Computed values

Compound	Space group	System	lab value	Theory	Remark	Result
AuNb$_{2}$Se$_{6}$	C2/m, monoclinic	-	-	r2SCAN+rVV10	-	density 6.98 g/cc; signed distance to the hull of all other phases (positive above) 20 meV atom⁻¹; crystal binding energy relative to isolated atoms 4.42 eV/atom; DOS(E$_{F}$) 0.34 per eV per atom
cubic pyrochlore Sc$_{2}$Ge$_{2}$O$_{7}$	-	(111) slab	-	r2SCAN	-	surface energy 1.6 J m⁻²
SiSe	Cmc2$_{1}$, orthorhombic	-	-	r2SCAN+rVV10	-	formation enthalpy -0.3 eV/atom
ZrAsTe	Immm, orthorhombic	-	-	r2SCAN	-	thermal-conductivity-weighted median phonon mean free path at 300 K from r2SCAN BTE calculations 50.6 nm; four-phonon (4ph) share of scattering among the phonons responsible for heat transport at 300 K from the Peierls–Boltzmann equation in r2SCAN 4.4 %
Ti4N3	R-3m	(10-17) surface	-	r2SCAN	-	electron work function 3.4 eV
Ba$_{4}$ZrO$_{6}$	R$\bar{3}$c, rhombohedral	-	-	r2SCAN	-	density 6.05 g/cc; signed distance to the hull of all other phases (positive above) 53 meV atom⁻¹; crystal binding energy relative to isolated atoms 5.91 eV/atom
SrCaCoN$_{2}$	C2/m, monoclinic	(11$\bar{1}$) slab	-	r2SCAN	-	surface energy 0.8 J m⁻²
MgMo$_{2}$O$_{4}$	Fd$\bar{3}$m, cubic	-	-	r2SCAN+U	-	thermal-conductivity-weighted median phonon mean free path Λ$_{50}$ at 300 K (Boltzmann transport, r2SCAN with Hubbard U) 187.0 nm; 4-phonon to total scattering rate ratio τ$_{4ph}$⁻¹/τ$_{tot}$⁻¹ for heat-carrying modes (phonon BTE, r2SCAN+U, 300 K) 17.0 %; gain in phonon thermal conductivity at 300 K with a single isotope per element (r2SCAN with a Hubbard U) 8.1 %
K$_{2}$Au$_{7}$Cd$_{12}$	P$\bar{6}$, hexagonal	-	-	r2SCAN	-	total magnetic moment per atom 0.0 μB/atom
NaIrIn5	P4/mmm	(100) surface	-	r2SCAN	-	surface energy 0.7 J m⁻²
Ag2HgSnTe2Se2	C2	(110) surface	-	r2SCAN+rVV10	-	surface energy 0.4 J m⁻²
LaBiF$_{6}$	Amm2, orthorhombic	-	-	DD-r2SCANH with spin-orbit coupling	-	smallest vertical gap relative to the band gap E$_{g}$, both from DD-r2SCANH 0.02 eV
Pd$_{3}$S$_{2}$	R32, rhombohedral	-	-	isotropic Eliashberg theory in r2SCAN	-	superconducting critical temperature T$_{c}$ from the isotropic Eliashberg equations 0.0 K
BaOsSi	P4/nmm, tetragonal	-	-	vdW-DF3-opt2	-	total magnetic moment per atom 0.0 μB/atom
Li$_{4}$BaPd$_{2}$	P4$_{2}$/mnm, tetragonal	-	-	r2SCAN	-	formation enthalpy -0.3 eV/atom
ZrTeS	P3m1, trigonal	-	-	r2SCAN+rVV10	-	density 5.15 g/cc; signed distance to the hull of all other phases (positive above) 7 meV atom⁻¹; crystal binding energy relative to isolated atoms 5.27 eV/atom
ordered Mg$_{0.4}$Zn$_{0.6}$Se$_{0.2}$S$_{0.8}$	I$\bar{4}$m2, tetragonal	-	-	HSE06	-	calculated bandgap energy 3.5 eV
Ba$_{4}$FeIrO$_{8}$	Cmmm, orthorhombic	-	-	r2SCAN	-	calculated bandgap energy 0.2 eV
Pb2Bi2Se5	P-3m1	-	-	rev-vdW-DF2	-	mean atomic volume 29 Å3/atom
Ba$_{2}$IrAu	P$\bar{3}$m1, trigonal	-	-	r2SCAN	-	formation enthalpy -0.5 eV/atom
TaAl$_{5}$	P6$_{3}$22, hexagonal	(21$\bar{3}$0) slab	-	r2SCAN+rVV10	-	electron work function 4.2 eV
GeSb2O5	Pnma	-	-	r2SCAN+rVV10	-	total magnetic moment per atom 0.0 μB/atom
Cu$_{2}$ZnSiTe$_{4}$	I$\bar{4}$, tetragonal	(110) slab	-	r2SCAN+rVV10	may be polar	surface energy 0.6 J m⁻²
hexagonal Nd$_{2}$O$_{3}$	-	-	Nd2O3 (C-form, Ia-3): optical gap 4.0 eV (film, 298 K, UV absorption edge)	HSE06	4f levels left out	calculated smallest direct gap 5.67 eV